When CrMnSe2 (space group P-3m1) (at 2.5 GPa) is calculated with MACE-MPA-0 (machine-learned potential) (remark: not the ground state), the mean atomic volume is 19 Å³/atom. We ran MACE-MPA-0+D3(BJ) (machine-learned potential) on Al4SbP3 (space group P-43m) (-1% uniaxial strain along [001]) and found that its mean atomic volume is 22 Å³/atom.